- hexagonal Ti in P6₃/mmc, silicon on a titanium site at an I2-type (0001) stacking fault: DFT (r2SCAN) (remark: this method probably overstates the magnetism) local magnetic moment on Si in the site adjacent to the fault plane 0.00 μB
- tetragonal Ti₂N in P4₂/mnm, silicon substituting for nitrogen (SiN): DFT (r2SCAN) local magnetic moment on Si 0.0 μB, relaxation volume 17.3 Å3, closest Si-Ti contact 2.28 Å
- RuAl in Pm-3m, Si on Al's site at the top of the slip by [001] on (110): DFT (r2SCAN) (remark: this method probably overstates the magnetism) local magnetic moment on Si in the site adjacent to the fault plane 0.01 μB, μ(Si) far from the fault 0.00 μB